Simulation summary

Formula & Symmetry & System & Method & Remark & Lowest principal value of the elastic dipole difference, saddle point minus orientation-averaged ground state (positive = expansive) [eV] & Middle eigenvalue of ΔP = P_saddle − ⟨P_ground state⟩, with ⟨ ⟩ the average over orientations (positive for lattice expansion) [eV] & max. principal value of the migration dipole tensor, transition state minus orientational average of the ground state (> 0 for expansion) [eV] \\
\hline
anatase TiO2 & I41/amd & Na migration by the interstitial mechanism, path: the lowest for long-range travel, charge +1 & GGA-PBEsol & not checked against measurements & -6.8 & 4.9 & 9.3 \\
zinc-blende Si₀.₅Ge₀.₅ & - & Bᵢ diffusion, an ordered alloy, path: the lowest for long-range travel, charge +1 & r²SCAN & a rival form or path lies close; not checked against measurements & -9.9 & -7.7 & 10.0 \\
GaP & - & germanium–vacancy pair moving on the gallium sublattice, path: the lowest for long-range travel, charge -2 & GGA-PBEsol & not checked against measurements & -3.7 & -0.7 & 5.6 \\
β-Ga₂O₃ & - & Cuᵢ diffusion, path: the lowest for long-range travel along one line, charge +2 & HSE & a rival form or path lies close; the supercell may bias an open shell's anisotropy; not checked against measurements & -13.4 & 3.5 & 4.6 \\
3C-SiC & - & Laᵢ diffusion, path: the lowest for long-range travel, charge +3 & GGA-PBEsol & not checked against measurements & -15.2 & 7.4 & 11.0 \\
W & Im-3m & Ru migration by the vacancy mechanism, path: the lowest for long-range travel, on W's site, paired with a vacancy of W & r²SCAN & the same calculation in PBEsol missed its lab check & -4.5 & 3.6 & 3.8 \\
β-Si3N4 & P63/m & O migration by the interstitial mechanism, path: the lowest for long-range travel along one line, charge 0 & HSE & not checked against measurements & -3.4 & 4.3 & 8.1 \\
Si2N2O & Cmc21 & H migration by the interstitial mechanism, path: the lowest for long-range travel along one line, charge +1 & HSE & a rival form or path lies close; not checked against measurements & -1.9 & 3.6 & 7.0 \\
wurtzite ZnO & P63mc & Sn migration by the interstitial mechanism, path: the lowest for long-range travel within one plane, charge +2 & HSE & a rival form or path lies close; not checked against measurements & -5.2 & -3.3 & 1.5 \\
α-Al2O3 & R-3c & Zn migration by the vacancy mechanism, path: the lowest for long-range travel along one line, on Al's site, paired with a vacancy of Al, charge -4 & r²SCAN & the pair may not be bound; a rival form or path lies close; not checked against measurements & -0.3 & 4.3 & 16.9 \\
wurtzite AlN & P63mc & In migration by the vacancy mechanism, path: the lowest for long-range travel within one plane, on Al's site, paired with a vacancy of Al, charge -3 & GGA-PBEsol & a rival form or path lies close; not checked against measurements & -13.9 & 0.8 & 5.7 \\
TiN & - & Oᵢ diffusion, path: the lowest for long-range travel & r²SCAN & not checked against measurements & -0.8 & -0.8 & 5.8 \\
c-BN & - & Ruᵢ diffusion, path: the lowest for long-range travel, charge +2 & GGA-PBEsol & not checked against measurements & -12.3 & -3.8 & 4.8 \\
C54-TiSi₂ & - & manganese–vacancy pair moving on the titanium sublattice, path: the lowest for long-range travel along one line & RPBE & a rival form or path lies close; not checked against measurements & -0.8 & 9.8 & 16.4 \\
CaF2-type CoSi₂ & - & arsenic–vacancy pair moving on the silicon sublattice, path: the lowest for long-range travel & RPBE & a rival form or path lies close; not checked against measurements & -3.0 & -2.5 & 15.0 \\
Si & - & Crᵢ diffusion, path: the lowest for long-range travel, charge +1 & GGA-PBEsol & the same calculation in r2SCAN missed its lab check & 1.9 & 5.2 & 5.2 \\
monoclinic HfO₂ & P2₁/c, #14 & Asᵢ diffusion, path: the lowest for long-range travel within one plane, charge -1 & GGA-PBEsol & not checked against measurements & 3.4 & 14.0 & 29.9 \\
InGaZnO4 & P2/m & N migration by the interstitial mechanism, with its cations ordered, path: the lowest for long-range travel along one line, charge +3 & r²SCAN & a rival form or path lies close; not checked against measurements & -7.7 & -6.4 & 2.2 \\
Nb & - & aluminum–vacancy pair moving on the niobium sublattice, path: the lowest for long-range travel & RPBE & a rival form or path lies close; an unconfirmed saddle; the same calculation in PBEsol missed its lab check & -1.6 & 3.5 & 3.5 \\
hexagonal La2O3 & P-3m1 & N migration by the vacancy mechanism, path: the lowest for long-range travel within one plane, on O's site, paired with a vacancy of O, charge -1 & HSE & a rival form or path lies close; not checked against measurements & 0.1 & 2.0 & 3.8 \\
cubic C & Fd3̄m, #227 & Alᵢ diffusion, path: the lowest for long-range travel, charge +1 & HSE & the same calculation in r2SCAN missed its lab check & -29.6 & 3.5 & 36.8 \\
bixbyite In₂O₃ & - & Cuᵢ diffusion, path: the lowest for long-range travel, charge +2 & r²SCAN & a rival form or path lies close; the supercell may bias an open shell's anisotropy; not checked against measurements & 3.4 & 4.6 & 7.5 \\
α-quartz SiO₂ & P3₂21, #154 & Hᵢ diffusion, path: the lowest for long-range travel along one line, charge +1 & HSE & not checked against measurements & -8.6 & 1.2 & 6.2 \\
Ru & - & manganese–vacancy pair moving on the ruthenium sublattice, path: the lowest for long-range travel & r²SCAN & a rival form or path lies close; the same calculation in PBEsol missed its lab check & -1.1 & 0.1 & 11.0 \\